LAK with a full core hole on r2SCAN geometries run on amorphous multicomponent oxide with In, Ga and Zn cations in a mole ratio of 4:1:1, O atom (neighbours Ga at 1.85 Å (which has 4 O), In at 2.06 Å (5 O), In at 2.14 Å (5 O); 2.33 Å from the defect) at an O vacancy (charge +2; the missing O was bonded to 2 In and 1 Ga; nearest metals In at 2.5 Å, Ga at 2.6 Å, In at 2.6 Å, In at 3.2 Å and In at 3.5 Å) (remark: such values missed their lab check; a learned potential made the glass) finished: shift of the onset of the O K-edge absorption (relative to the same atom without the defect) = 0.10 eV, shift of the centroid of the O K-edge absorption (relative to the same atom without the defect) = -0.33 eV